## AlN(0001) with a 3:4 ratio of adsorbed F to top-layer Al, surface Al atom (bonded to 3 N; 1.8 Å below the adsorbate-free surface's top heavy atom) beside intact adsorbed EtSH, coverage 1.00 per nm²
r2SCAN on r2SCAN+rVV10 geometries results
remark: the slab has an unscreened polarization field; a bond of the surface opens
ground-state partial charge on Al from Bader analysis: 2.39 e
Bader charge on Al in the core-hole state, including the charge of the hole: 2.59 e

## α-Al2O3 (R-3c), La on Al's site next to Si on Al's site, charge -1
DFT (r2SCAN) results
Bader atomic charge at a single Al site (distance to defect centre: 2.9 Å): 2.51 e
Bader atomic charge at a single O site (distance to defect centre: 2.9 Å): -1.64 e
Bader atomic charge at a single O site (distance to defect centre: 3.2 Å): -1.68 e
Bader atomic charge at a single O site (distance to defect centre: 3.3 Å): -1.59 e
Bader atomic charge at a single Al site (distance to defect centre: 3.5 Å): 2.50 e
Bader atomic charge at a single O site (distance to defect centre: 3.6 Å): -1.68 e